DFT results

rev-vdW-DF2 run on 2H beta-gallium selenide, +1% uniaxial strain along [0001], other dimensions held finished: onset of strong absorption (10 per μm) = 2.662 eV, reflectance at 589 nm = 30.18 %, refractive index at 589 nm = 3.430, extinction coefficient at 589 nm = 0.166, refractive index at 193 nm = 2.087, extinction coefficient at 193 nm = 2.530; vs experiment: unstrained GaSe (phase not stated): refractive index = 2.94 (at 589 nm)
HSE06 run on H2Ca2O3 [P-3m1] finished: onset of strong absorption (10 per μm) = 6.685 eV, reflectance at 589 nm = 6.262 %, refractive index at 589 nm = 1.668, extinction coefficient at 589 nm = 0.000, refractive index at 193 nm = 2.025, extinction coefficient at 193 nm = 0.088
r2SCAN run on SrCaAl2O5 [Cm] finished: onset of strong absorption (10 per μm) = 5.687 eV, reflectance at 589 nm = 8.527 %, refractive index at 589 nm = 1.825, extinction coefficient at 589 nm = 0.000, refractive index at 193 nm = 2.111, extinction coefficient at 193 nm = 0.202
HSE06 run on Ca2Si3O8 [C2/m], +0.5% biaxial strain in the (001) plane finished: onset of strong absorption (10 per μm) = 8.017 eV, reflectance at 589 nm = 6.670 %, refractive index at 589 nm = 1.696, extinction coefficient at 589 nm = 0.000, refractive index at 193 nm = 1.870, extinction coefficient at 193 nm = 0.001
HSE06 run on Cd2Sn2S3Te [Cm], on the lattice of Pb2Sn2S3Te finished: onset of strong absorption (10 per μm) = 1.719 eV, reflectance at 589 nm = 50.20 %, refractive index at 589 nm = 4.966, extinction coefficient at 589 nm = 2.072, refractive index at 193 nm = 1.287, extinction coefficient at 193 nm = 1.864
SCAN run on Cd2PbSe2Te [P3m1] finished: onset of strong absorption (10 per μm) = 1.841 eV, reflectance at 589 nm = 29.34 %, refractive index at 589 nm = 3.162, extinction coefficient at 589 nm = 0.760, refractive index at 193 nm = 1.645, extinction coefficient at 193 nm = 1.509
GAM run on Zn3HgSe2Te2 [Amm2] finished: onset of strong absorption (10 per μm) = 2.081 eV, reflectance at 589 nm = 31.36 %, refractive index at 589 nm = 3.467, extinction coefficient at 589 nm = 0.498, refractive index at 193 nm = 1.827, extinction coefficient at 193 nm = 2.202
HSE06 run on SrGa2P2 [P63/mmc] finished: onset of strong absorption (10 per μm) = 2.533 eV, reflectance at 589 nm = 33.08 %, refractive index at 589 nm = 3.701, extinction coefficient at 589 nm = 0.149, refractive index at 193 nm = 1.605, extinction coefficient at 193 nm = 2.609
TPSSh run on tantalum pentoxide [C2/m] finished: onset of strong absorption (10 per μm) = 4.833 eV, reflectance at 589 nm = 10.23 %, refractive index at 589 nm = 1.940, extinction coefficient at 589 nm = 0.000, refractive index at 193 nm = 2.233, extinction coefficient at 193 nm = 0.621; vs experiment: Ta2O5 (phase not stated): refractive index = 2.28 (at 400 nm)
r2SCAN run on germanium dioxide [Pbca], on the lattice of TiO2 finished: onset of strong absorption (10 per μm) = 3.949 eV, reflectance at 589 nm = 14.33 %, refractive index at 589 nm = 2.216, extinction coefficient at 589 nm = 0.061, refractive index at 193 nm = 2.180, extinction coefficient at 193 nm = 0.708; vs experiment: unstrained GeO2 (hexagonal, P3121): refractive index = 1.71
PBEsol run on silver gallium selenide [P42/m], on the lattice of AuGaSe2 finished: onset of strong absorption (10 per μm) = 2.728 eV, reflectance at 589 nm = 23.46 %, refractive index at 589 nm = 2.879, extinction coefficient at 589 nm = 0.000, refractive index at 193 nm = 1.887, extinction coefficient at 193 nm = 2.070; vs experiment: unstrained AgGaSe2 (chalcopyrite, I-42d): refractive index = 2.57
HSE06 run on K2NiF4-type strontium orthostannate [I4/mmm], at 3 GPa finished: onset of strong absorption (10 per μm) = 6.120 eV, reflectance at 589 nm = 8.596 %, refractive index at 589 nm = 1.830, extinction coefficient at 589 nm = 0.000, refractive index at 193 nm = 2.208, extinction coefficient at 193 nm = 0.209
r2SCAN run on AgCuSO4 [I-4] finished: onset of strong absorption (10 per μm) = 3.672 eV, reflectance at 589 nm = 10.65 %, refractive index at 589 nm = 1.964, extinction coefficient at 589 nm = 0.086, refractive index at 193 nm = 2.078, extinction coefficient at 193 nm = 0.346
r2SCAN run on MnGaNO [Pca21] (remark: not the ground state) finished: onset of strong absorption (10 per μm) = 3.763 eV, reflectance at 589 nm = 15.11 %, extinction coefficient at 589 nm = 0.138, refractive index at 193 nm = 2.405, extinction coefficient at 193 nm = 1.010
r2SCAN run on CaPbC2O6 [R-3] finished: onset of strong absorption (10 per μm) = 4.813 eV, reflectance at 589 nm = 9.092 %, refractive index at 589 nm = 1.863, extinction coefficient at 589 nm = 0.000, refractive index at 193 nm = 2.223, extinction coefficient at 193 nm = 0.832
revTPSS run on BeCaO2 [I-42d], +1.5% biaxial strain in the (001) plane finished: onset of strong absorption (10 per μm) = 5.656 eV, reflectance at 589 nm = 10.53 %, refractive index at 589 nm = 1.960, extinction coefficient at 589 nm = 0.000, refractive index at 193 nm = 2.547, extinction coefficient at 193 nm = 0.687
HSE06 run on double perovskite LiLa2RuO6, +2.4% biaxial strain in the (001) plane finished: onset of strong absorption (10 per μm) = 3.545 eV, reflectance at 589 nm = 16.52 %, refractive index at 589 nm = 2.369, extinction coefficient at 589 nm = 0.000, refractive index at 193 nm = 2.799, extinction coefficient at 193 nm = 0.699
revTPSS run on lead zirconate [R-3c], +4.5% shear strain between [1-100] and [0001] finished: onset of strong absorption (10 per μm) = 3.433 eV, reflectance at 589 nm = 21.96 %, refractive index at 589 nm = 2.764, extinction coefficient at 589 nm = 0.000, refractive index at 193 nm = 2.418, extinction coefficient at 193 nm = 2.131; vs experiment: unstrained PbZrO3 (Pbam): refractive index = 2.16 (at 589 nm, least principal value)
BEEF-vdW run on YLuZn2P2O2 [P2/m] finished: onset of strong absorption (10 per μm) = 2.755 eV, reflectance at 589 nm = 30.03 %, refractive index at 589 nm = 3.424, extinction coefficient at 589 nm = 0.042, refractive index at 193 nm = 1.382, extinction coefficient at 193 nm = 2.203
PBEsol run on Sn3HfS3Se5 [P3m1] finished: onset of strong absorption (10 per μm) = 1.719 eV, reflectance at 589 nm = 37.80 %, refractive index at 589 nm = 3.943, extinction coefficient at 589 nm = 0.961, refractive index at 193 nm = 1.578, extinction coefficient at 193 nm = 2.557
r2SCAN run on LaYTa2O8 [P2] finished: onset of strong absorption (10 per μm) = 5.026 eV, reflectance at 589 nm = 13.72 %, refractive index at 589 nm = 2.176, extinction coefficient at 589 nm = 0.000, refractive index at 193 nm = 2.507, extinction coefficient at 193 nm = 1.035
r2SCAN run on wurtzite-derived Mg2PN3, +1.5% uniaxial strain along [001], other dimensions held finished: onset of strong absorption (10 per μm) = 5.619 eV, reflectance at 589 nm = 11.57 %, refractive index at 589 nm = 2.031, extinction coefficient at 589 nm = 0.000, refractive index at 193 nm = 2.735, extinction coefficient at 193 nm = 0.539
r2SCAN run on Y2ScGaO6 [R-3], on the lattice of Y2ScAlO6 finished: onset of strong absorption (10 per μm) = 5.913 eV, reflectance at 589 nm = 12.51 %, refractive index at 589 nm = 2.095, extinction coefficient at 589 nm = 0.000, refractive index at 193 nm = 2.991, extinction coefficient at 193 nm = 0.755
PBEsol run on ZnGa2S2TeSe [P1], +1.6% uniaxial strain along [001], other dimensions held finished: onset of strong absorption (10 per μm) = 2.293 eV, reflectance at 589 nm = 30.88 %, refractive index at 589 nm = 3.482, extinction coefficient at 589 nm = 0.245, refractive index at 193 nm = 1.810, extinction coefficient at 193 nm = 2.228